First-principles data

r²SCAN ΔSCF run on 4H-CSi in P63mc, nearest-neighbor H(i)–B(C) pair, 4H polytype, charge 0, on the C site with 4 Si at 1.89 Å, atom: C with 4 Si at 1.87 to 1.89 Å, 3.1 Å from the defect (remark: such values missed their lab check) finished: C 1s BE shift referenced to the same crystallographic site in the pristine host = -0.08 eV, ΔEB(C 1s) relative to the perfect-crystal C site average = -0.05 eV, C 1s BE shift due to initial-state effects, relative to the same lattice site in the pristine bulk = -0.07 eV, final-state relaxation contribution to the C 1s BE shift from the perfect-lattice value at the same site = -0.01 eV
HSE06 ΔSCF on r²SCAN+rVV10 geometries run on α-cristobalite SiO2(101) slab terminated by 2.4 Me3SiO and 2.4 OH groups per nm² of surface, C atom (in a molecule with no bond to the surface; bonded to 3 H and C; one of 2 alike) of intact adsorbed iPrOH, surface concentration Γ = 0.61 nm⁻² (remark: not checked against measurements; one of several forms of this termination) finished: core-level C 1s binding-energy shift (relative to C bonded to 3 H and C in gaseous iPrOH) = -1.04 eV